1. low-density amorphous structure of InGaZnO4 at 5.53 grams per cubic centimetre, In atom (neighbours O at 2.06, 2.10, 2.10, 2.14, 2.20 and 2.56 Å; nearest metal Ga at 3.10 Å; 2.64 Å from the defect) at interstitial H (charge +1; as a hydroxyl; nearest metals In at 2.6 Å, In at 2.6 Å, Ga at 2.8 Å, Zn at 3.1 Å and In at 3.1 Å): DFT-r2SCAN (remark: not checked against measurements; a learned potential made the glass; includes a lasting rearrangement of the glass; without the cell's charged background, about 0.2 eV higher per unit of positive charge; with the core hole its sign may differ) initial-state In 1s binding-energy shift (relative to its element's mean in the defect-free film) -0.38 eV, initial-state In 1s binding-energy shift (relative to the same atom without the defect) -0.33 eV